strontium manganese niobium oxide Sr<sub>2</sub>MnNbO<sub>6</sub> (Fm-3m, #225) by LAK -> electronic density of states near the Fermi level (within about 0.2 eV) 0.166 states/eV per atom, spin polarization near E<sub>F</sub> 100 %, maximum spin magnetic moment on a single atom 3.720 μB
CuSbAs<sub>2</sub> (I-42d, #122), (001) in-plane biaxial strain of -3% by GGA-PBEsol -> electronic density of states near the Fermi level (within about 0.2 eV) 0.210 states/eV per atom, energy relative to the unstrained structure 11.70 meV atom⁻¹, mean biaxial stress (tension positive) -2.633 GPa
Cu2Al3 (P-3m1), +1.6% biaxial strain in the (10-10) plane by HSE06 hybrid DFT -> electronic density of states near the Fermi level (within about 0.2 eV) 0.200 states/eV per atom
Rh-Sn compound Rh<sub>5</sub>Sn<sub>3</sub> (Cmmm, #65), (001) in-plane biaxial strain of -3.6% by r2SCAN meta-GGA -> electronic density of states near the Fermi level (within about 0.2 eV) 0.608 states/eV per atom, mean biaxial stress (tension positive) -12.13 GPa
Ta3W3Mo2 (Immm) by HSE06 hybrid DFT -> electronic density of states near the Fermi level (within about 0.2 eV) 0.428 states/eV per atom
zirconium nickel germanide ZrNiGe<sub>4</sub> (P4/mmm, #123), (001) in-plane biaxial strain of +2%, no out-of-plane cell relaxation by GGA-PBEsol -> electronic density of states near the Fermi level (within about 0.2 eV) 0.460 states/eV per atom, energy relative to the unstrained structure 8.642 meV atom⁻¹, mean biaxial stress (tension positive) 4.146 GPa
Nb2Au (C2/m) by vdW-DF-cx -> electronic density of states near the Fermi level (within about 0.2 eV) 0.914 states/eV per atom
Pt-Cu compound Pt<sub>3</sub>Cu<sub>2</sub> (R-3m, #166), P = 10 GPa by HISS -> electronic density of states near the Fermi level (within about 0.2 eV) 0.414 states/eV per atom